At the hybrid DFT (HSE06) level, oxygen at the nitrogen position in AlN (charge 0, spin 1/2, about Cs symmetry, nucleus: Al with 1 O at 1.85 Å and 3 N at 1.86 to 1.89 Å, 3.21 Å from the atom with the most spin) (remark: this charge is never the stable one) shows a quadrupole coupling eQVzz/h of ²⁷Al of 8.63 MHz, a field-gradient asymmetry η of 0.46, a net spin on the atom (in its Voronoi cell) of 0.011 electrons, a net s spin on the atom (in its PAW sphere) of 0.003 electrons and a net p spin on the atom (in its PAW sphere) of 0.004 electrons.

At the r²SCAN on HSE06 geometries level, a pair made of carbon at the aluminum position and the hydrogen interstitial in α-Al2O3 (charge +1, spin 1/2, about C1 symmetry, nucleus: Al with 6 O at 1.82 to 2.22 Å, 3.23 Å from the atom with the most spin) (remark: this charge is never the stable one) shows a quadrupole coupling eQVzz/h of ²⁷Al of 5.32 MHz and a net spin on the atom (in its Voronoi cell) of 0.006 electrons.